[r2SCAN + spin-orbit coupling] Zn2Sn2AsP3 (space group C2) (remark: The undoped crystal's own electrons and holes change the coefficient by 10 μV/K or more up to 10¹⁸ per cm³ at 900 K, and the second set's often at heavier doping and lower temperature too. Those values hang on the gap, and on giving electrons and holes the same relaxation time. r2SCAN usually makes a gap too narrow. HSE06 gives these bands a gap of 1.37 eV): undoped conductivity over relaxation time (best conducting, 600 K) = 0.00030 ×10¹⁸ per Ω m s, undoped conductivity over relaxation time (best conducting, 900 K) = 0.014 ×10¹⁸ per Ω m s, undoped conductivity over relaxation time (second, 600 K) = 0.00028 ×10¹⁸ per Ω m s, undoped conductivity over relaxation time (second, 900 K) = 0.013 ×10¹⁸ per Ω m s, undoped conductivity over relaxation time (third, 600 K) = 0.00025 ×10¹⁸ per Ω m s, undoped conductivity over relaxation time (third, 900 K) = 0.012 ×10¹⁸ per Ω m s
[HSE06 + spin-orbit coupling] ordered Cd0.5Zn0.5O (space group P-4m2, tetragonal): undoped conductivity over relaxation time (a, 900 K) = 0.0011 ×10¹⁸ per Ω m s, undoped conductivity over relaxation time (c, 900 K) = 0.0011 ×10¹⁸ per Ω m s